DFT results

r2SCAN meta-GGA gives Al1 Ca3 in Pnma a B_0 of 25 GPa. r2SCAN+DMFT at 600 K with a fixed double counting gives Al1 Co3 Mn2 in Cmmm a change in resistivity ρ on lowering the assumed scattering rate from Γ to Γ/10 of 6 %, a DMFT-calculated S²/ρ in the PM phase at 600 K of 1.6 μW/(cm K²) and a paramagnetic DMFT electronic thermal conductivity at 600 K of 9.5 W/m·K.